Computed values

formula  symmetry  case  functional  remark  result
the aqueous oxidation of the Si-Si bond of Si(SiH3)3-SiH3 (a cluster model of silicon) by peracetic acid  -  3 further explicit waters, etchant at 1 mol/L, one-step oxidation  r2SCAN-D4/SMD//B3LYP-D4  this method missed its lab check  Gibbs free energy of activation ΔG‡ at 25 °C for the greatest climb from the reactants or any previously reached minimum 69.3 kJ/mol; log10 of the Eyring rate constant per bond (s⁻¹) at 25 °C and 1 M etchant 0.7
dissociation of gaseous Se(NCO)2 into Se(NCO) and NCO  -  -  B2GP-PLYP-D3(BJ)//ωB97X-D3(BJ)  not checked against measurements  BDE(0 K) 2.55 eV
α-Si3N4  P31c  Zr on the Si site (Zr_Si), 6c site, 4-fold coordinated by nitrogen, average site–N distance 1.74 Å  hybrid DFT (HSE06)  less sure for a partly filled d or f shell; the carriers may be the host's own; a charge may not be stable; the host's gap may be too narrow  (3-/1-) level relative to the valence band maximum 5.54 eV; (3-/1-) level's depth below the conduction band minimum 0.60 eV; (4-/3-) level relative to the valence band maximum 5.68 eV; (4-/3-) level's depth below the conduction band minimum 0.45 eV
cubic Rh  Fm-3m  Ca_Rh at the (111) CTB  DFT (r2SCAN)  -  calcium Bader net charge at the nearest site to the fault plane 1.20 e; nearest-neighbour distance of Ca at the site closest to the fault plane 2.745 Å; Bader charge of Ca far from the fault 1.20 e; dNN(Ca) far from the fault 2.74 Å; defect relaxation volume away from the fault, in the bulk-like region 7.4 Å3
α-MoTe2  -  B on the Te site (B_Te)  hybrid DFT (HSE06)  -  photoluminescence linewidth at 300 K for recombination of a conduction-band electron with the defect in charge state 0 0.21 eV
HfO2 (polar orthorhombic, No. 29) doped with La and Nb on 6.25% and 6.25% of the cation sites respectively  -  zero pressure, one Hf28La2Nb2O64 SQS  r2SCAN+rVV10  -  crystal volume per cation-sublattice site 33.77 Å3; ⟨δ_polar⟩ of the anions from fluorite sites 0.282 Å
cleavage by F⁻ in water of the Si–N bond of a corner Si(OH)-NH unit in the silicon nitride cage cluster Si4(NH)6 with its remaining corners capped by H  -  3 additional explicit water molecules, 1 M etchant, associative pathway, not the lowest path found  r2SCAN-D4/SMD//B3LYP-D4  this method missed its lab check; ωB97M-V's Si-N barriers are far below those from measured etch rates  Gibbs free energy of activation ΔG‡ at 25 °C for the greatest climb from the reactants or any previously reached minimum 42.1 kJ/mol
CH3C(O)CHCCH(ads) → CH3CCHCCH(ads) + O(ads) on the Mo(321) surface  -  -  optB88-vdW//rev-vdW-DF2  not checked against measurements  ΔE of reaction with adsorbates at infinite separation -1.40 eV
perovskite (SrHfO3)_8 containing 1 Hf-site Y and 1 O-site F  -  lowest-energy config. found, stress = 0, SG P1, pseudocubic a ≤ b ≤ c, single domain, 0 K, const. strain  DFT (PBEsol)  not checked against measurements  dielectric constant along a between fields of ±1 MV/cm 32.4; change in a-axis polarization from 0 to 1 MV/cm for the field polarity with the smaller response 2.77 μC cm⁻²; a-axis stored energy density U at 1 MV/cm for the stiffer polarity 1.38 J/cm³; dielectric polarisation induced along a by a 1 MV cm⁻¹ field in the higher-permittivity sense 2.78 μC cm⁻²; a-axis stored energy density U at 1 MV/cm for the softer polarity 1.39 J/cm³
N2H4 adsorbed on a free monolayer of h-BN  -  coverage 0.74 per nm², intact  r2SCAN+rVV10  -  E_def(surface) 0.01 eV; deformation energy of the adsorbate -0.01 eV; interaction energy of the deformed adsorbate and surface -0.24 eV; Ec^nl contribution to E_ads -0.12 eV; adsorption ΔZPE 0.02 eV; largest harmonic wavenumber of the adsorbed species 3544 cm⁻¹
In-Ga-Zn oxide (amorphous, 3:1:2 metal atomic ratio)  -  O atom (bonded to 1 Ga and 2 Zn; 3.04 Å from the defect) at an O vacancy (charge +2; the missing O was bonded to 3 In and 1 Ga; nearest metals Ga at 2.2 Å, In at 2.3 Å, In at 2.4 Å, In at 2.5 Å and Zn at 3.2 Å)  DFT (r2SCAN)  such values missed their lab check; a learned potential made the glass  ¹⁷O quadrupole coupling C_Q (eQV_zz/h) 5.01 MHz; quadrupolar asymmetry 0.15
amorphous In-Ga-Zn oxide (In:Ga:Zn = 4:1:1)  -  Ga atom (bonded to 4 O; 2.99 Å from the defect) at an O vacancy holding two H (charge 0; as two H on metals; the missing O was bonded to 2 In, 1 Ga and 1 Zn; nearest metals Ga at 2.0 Å, In at 2.4 Å, Zn at 2.4 Å, In at 2.5 Å and In at 3.2 Å)  LAK on r2SCAN geometries  such values missed their lab check; a learned potential made the glass  nuclear quadrupole coupling constant C_Q of ⁷¹Ga 14.4 MHz
(110)-oriented silicon terminated with one hydrogen per topmost surface atom  -  butanethiol adsorbed, 10 Pa gas pressure, 1.25 nm² cell  transition-state theory on HSE06-D3(BJ)//r2SCAN+rVV10  not checked against measurements  log10 of the equilibrium fractional coverage of the molecular (non-dissociated) precursor state at 250 °C, ignoring its reactions -8.6
O-deficient site (V_O) with added N close to the a-Al2O3/a-InGaZn4O7 interface  -  z = 1.9 Å into amorphous Al2O3, with z = 0 at interface 1  DFT (r2SCAN)  one site in one model; a metastable level in HSE06; includes a wider rearrangement of the stack; the same calculation in HSE06 missed its lab check  +4/+3 trap level above the valence band edge of amorphous InGaZn4O7 0.98 eV
amorphous Al2SiO5  -  one triplet O2 molecule, at one cell's bottleneck, in a ring of 4 Al, 2 Si and 6 O atoms, centred 1.46 Å from the nearest atom of the undisturbed glass, closest contact O to O 2.38 Å, at the transition state  r2SCAN+rVV10  a learned potential made the glass; the search can miss sites where the gas takes an electron or reacts  highest harmonic frequency of the guest (host atoms fixed) 1450 cm⁻¹; rigid-host harmonic frequency ω of guest mode 2 (in descending order of frequency) 330 cm⁻¹; 3rd highest harmonic frequency from the guest-only partial Hessian 270 cm⁻¹; 4th highest harmonic frequency of the guest (host atoms fixed) 250 cm⁻¹; 5th highest harmonic frequency of the guest (host atoms fixed) 180 cm⁻¹
C11b MoSi2(110) / 2 atomic planes of rock-salt TiN(001) / C11b MoSi2(110) junction  -  stack listed bottom to top, 6:12:6 surface unit cells, maximum strain 2.5%, twist between close-packed rows of successive crystals 3° then 3°  DFT (r2SCAN)  an idealized interface  interlayer separation d (TiN/upper MoSi2) 2.60 Å; min. N-Si interatomic distance, TiN/MoSi2 (top interface) 2.73 Å; min. N-Mo interatomic distance, TiN/MoSi2 (top interface) 2.32 Å; min. Ti-Si interatomic distance, TiN/MoSi2 (top interface) 2.57 Å; min. Ti-Mo interatomic distance, TiN/MoSi2 (top interface) 2.87 Å
the reaction Al(N(CH3)2)* + H* → Al* + HN(CH3)2* on Al-terminated θ-CuAl2(001)  -  -  rev-vdW-DF2  the saddle is only one stage's, and another may be higher; DFT didn't follow the whole path  transition-state Al–N bond length for the bond being broken 1.92 Å; nitrogen-hydrogen distance in the activated complex (bond being formed) 1.51 Å; imaginary frequency of the transition state (magnitude, rigid slab) 1124 cm⁻¹; q_Bader(ads) at the TS -0.13 e; change in forward activation energy on including zero-point energy -0.06 eV
gas-phase dissociative electron attachment e⁻ + Zn(NMe2) → Zn + NMe2⁻  -  -  ωB97M-V//ωB97X-D3(BJ)  not checked against measurements  0 K thermochemical limit for the reaction -0.14 eV
Si0.5Ge0.5(100)-(2×1):H (1 H per dimer atom)  -  GeH4 adsorbed, surface cell area 1.22 nm²  optB88-vdW//r2SCAN+rVV10  not checked against measurements; one random arrangement of the alloy  adsorption energy for molecular (undissociated) adsorption, negative if favourable -0.27 eV
a-Al2O3 (7.2 OH/nm²)  -  dichlorodimethylsilane adsorbed, surface cell area 1.11 nm²  rev-vdW-DF2//r2SCAN+rVV10  not checked against measurements; one patch of a glass that a learned potential made; the slab has a lower form  adsorption energy for molecular (undissociated) adsorption, negative if favourable -0.80 eV
monoclinic (P21/c) HfO2 with Lu on 3.12% of the cation sites and Ta on 3.12% of the cation sites  -  stress-free, one quasi-random Hf30LuTaO64 cell  r2SCAN+rVV10  -  angle between the a and c axes of the monoclinic cell (β) 99.3 degrees; crystal volume per cation-sublattice site 34.27 Å3
F-terminated bixbyite In2O3(111) (3.4 F nm⁻²)  -  reaction In(HCOO)* + F* + HCOOH(g) → In(HCOO)2* + HF(g) at a top In atom (originally bonded to 3 O and 3 F), 1.78 nm² supercell  ωB97M-V//r2SCAN+rVV10  not checked against measurements; a state may be metastable  energy change on ligand uptake -0.06 eV
gaseous GeF2⁻  -  doublet, anion of: difluorogermylene  ωB97X-D3(BJ)  -  Ge(center)–F(ligand) distance 1.837 Å; F-Ge-F bond angle 95 degrees
fluorinated rutile SnO2(110) surface (4.7 terminal F/nm², 4.7 bridging F/nm²)  -  surface Sn atom (bonded to 4 O and 2 F; 2.1 Å below the surface's top heavy atom; one of 6 alike)  HSE06 ΔSCF on r2SCAN+rVV10 geometries  its lab check passed, but had no case like this; its calibration, in a metal, may not carry over  Sn 3d5/2 binding energy (referenced to the vacuum level, calibrated to one measured line) 495.59 eV